When the reaction [C4H7O2]* + Hf(NMe2)4 → NMe2* + [C4H7O2]Hf(NMe2)3* (Hf(NMe2)4 = tetrakis(dimethylamido)hafnium) at a full inhibitor layer of butanoic acid (bound by nPrCOOH + OH* → C4H7O2* + H2O; 5.0 per nm²), less one molecule per cell, on amorphous HfO2 with 6.7 OH per nm² (1.19 nm² cell) is calculated with ωB97M-V//r2SCAN+rVV10 (remark: not checked against measurements; a higher saddle may lie on the way; from a constrained structure, not a true saddle; one patch of a glass that a learned potential made), the transition-state energy (relative to the separated reactants) is 2.02 eV and the activation barrier (from the adsorbed state) is 3.02 eV.